First-principles data

| crystal | symmetry | case | method | remark | substitution energy [eV] |
|---|---|---|---|---|---|
| BeTe | F-43m | P substituting for Te, 1 in 27 | mBEEF | doubtful: it includes the strain energy of another functional's geometry | 1.28 |
| niobium vanadium oxide NbVO₅ | #62 | substitutional tantalum on the niobium site, substituted fraction x = 1/4 | SCAN+rVV10 | doubtful: it includes the strain energy of another functional's geometry | -0.50 |
| cubic niobium-tin | - | substitutional indium on the niobium site, substituted fraction x = 1/24 | r2SCAN meta-GGA | - | 0.34 |
| trirutile-type nickel tantalate | - | substitutional vanadium on the tantalum site, substituted fraction x = 1/8 | OFR2 | doubtful: it includes the strain energy of another functional's geometry | 2.10 |